Calculated properties

1. HfPtGe (P-62m), (10-10) surface plane, film thickness 17.4 Å: r²SCAN computed band-gap energy 0.0 eV
2. C11b Ti2Pd, strontium substitutional on titanium (Sr_Ti), 1/18 substitution: MACE-MPA-0 (machine-learned potential) substitution energy 3.2 eV
3. Cs2SeTeS (Cc): MACE-MPA-0 (machine-learned potential) bulk modulus B 11 GPa
4. BaCa2Au2 (Cmc21): PBEsol (remark: doubtful) N(E) within ~0.2 eV of EF 0.741 states/eV per atom
5. Ti2TaMo3 (P4mm), (110) surface plane, film thickness 8.9 Å: PET-OMAD-S (machine-learned potential) surface energy per unit area 2.4 J/m²
6. Mg4AgCu (I422), (100) surface plane, film thickness 13.0 Å: PET-OMat-S (machine-learned potential) surface energy per unit area 0.9 J/m²
7. Mg2AgInSe4 (Cm), (010) surface plane, film thickness 8.5 Å: HSE06 mean NN distance 2.529 Å, vertical distance between the film's topmost and bottommost nuclei 7.121 Å, separation of the closest pair of atoms 2.453 Å
8. Ca8PtIn2 (C2/m), (001) surface plane, film thickness 13.5 Å: HSE06 electron work function 2.9 eV
9. Y6RhZn5 (Cmmm), (010) surface plane, film thickness 7.4 Å: PBEsol electron work function 3.5 eV
10. Ra2LuMoO6 (Fm-3m), (110) surface, 5.9 Å film: HISS electron work function 3.2 eV
11. dihafnium silicide (I4/mcm), silver substitutional on hafnium (Ag_Hf), 1/16 substitution: HSE06 (remark: doubtful: it includes the strain energy of another functional's geometry) substitution energy 2.8 eV
12. Mo3Co3Al2 (R32), (10-10) surface plane, film thickness 4.0 Å: r²SCAN+rVV10 (remark: doubtful: it includes the strain energy of another functional's geometry) surface energy per unit area 2.6 J/m²
13. IrCoNiAl3 (Amm2), (010) surface plane, film thickness 8.2 Å: v2-sregTM magnetic moment 0.1 Bohr magnetons per atom
14. NiAu2, (001) film, about 13 Å thick, with Cu for the outermost Au: HSE06 N(E) within ~0.2 eV of EF 0.251 states/eV per atom, spin polarization near the Fermi level -0.42 %, maximum site-projected spin moment 1.014 μ_B
15. MoNi9Ga2 (P4/mmm): rev-vdW-DF2 N(E) within ~0.4 eV of EF 0.709 states/eV per atom
16. CaPtSn (P31m), neutral Pt vacancy (next to 6 Ca and 3 Sn), 27-atom cell: HSE06 N(E) within ~0.4 eV of EF 0.374 states/eV per atom